When butyl(dimethylamino)dimethylsilane adsorbed on amorphous Si3N4 with 4.3 NH2 and 4.3 NH per nm² (2.33 nm² cell) is calculated with r2SCAN+rVV10 (remark: one patch of a glass that a learned potential made; the slab has a lower form), the change in the surface-normal dipole moment per cell on adsorption, positive if its positive end is on the vacuum side is 0.09 e Å, the ΔE_ZPE of adsorption is 0.06 eV and the ΔS_ads^harm at 250 °C, 1 bar is -213 J/(mol K).
We ran r2SCAN+rVV10 on WCl5 adsorbed on amorphous HfO2 surface with an OH density of 6.7 nm⁻² (1.19 nm² surface unit cell) (remark: includes a rearrangement of the surface; one patch of a glass that a learned potential made) and found that its change in the surface-normal dipole moment per cell on adsorption, positive if its positive end is on the vacuum side is -0.53 e Å, its ΔE_ZPE of adsorption is 0.03 eV and its ΔS_ads^harm at 250 °C, 1 bar is -196 J/(mol K).